Simulation summary

[r2SCAN] (101̄0) rhombohedral ThNF surface (R3̄m), d_slab = 6.9 Å: surface energy = 1.5 J/m2
[vdW-DF-C09] monoclinic MgAg₃ (C2/m), neutral antisite Mg on the Ag sublattice (site 3 of 3), in the silver-rich limit, using a cell of 32 atoms (remark: doubtful: it includes the strain energy of another functional's geometry): defect formation energy = 0.5 eV
[MS-PBEl] Rh2CuAl3 (P2/m) (remark: doubtful: the cells may differ in a second way, such as a distortion that only some of them made, so their differences needn't come from the stated change): density of states within about 0.4 eV of the Fermi level = 0.379 states/eV per atom
[PBEsol] (010) monoclinic TiGeN₂O surface (Cc), d_slab = 9.0 Å: electron affinity = 3.3 eV